- alpha-germanium selenide (Pnma, orthorhombic), manganese at the germanium position (Mn_Ge), 1 in 16: rVV10 substitution energy 0.46 eV
- MoSeTe (P-3m1), neutral Te-on-Se antisite (site 1 of 2), 36-atom cell, from the pure elements: r²SCAN+rVV10 defect formation energy 0.61 eV
- ZrTe3 (P21/m), sheet, 2 layers: r²SCAN+D3(BJ) (remark: doubtful) workfunction 4.90 eV
- D019 MoCo3 (P63/mmc), Cd substituting for Mo, 1 in 6: HISS electronic DOS in a window of about ±0.4 eV centered on the Fermi energy 0.374 states/eV per atom, spin polarization near EF 17.90 %, net magnetic moment of the simulation cell (spin only) 32.27 μ_B, maximum spin magnetic moment on a single atom 1.945 μ_B
- orthorhombic Hf1 O4 Zn2(010) slab (Pbam, orthorhombic), 14.4 Å film: TASK conduction band minimum below the vacuum level 1.53 eV
- cubic silver astatide (AgAt) (F4̄3m, cubic), (110) slab, 7.0 Å film: HSE06 computed VBM–CBM gap 2.34 eV
- zircon-type lutetium orthovanadate, iron at the vanadium position (Fe_V), 1 in 6: LMBJ net magnetic moment of the simulation cell (spin only) 3 μ_B, maximum spin magnetic moment on a single atom 1.930 μ_B
- tetragonal Al3 As2 In1 Sb2 (P4̄m2, tetragonal), neutral vacant arsenic site (Va_As), 32-atom cell, from the pure elements: PET-MAD-S 1.6 (machine-learned potential) defect formation energy 3.32 eV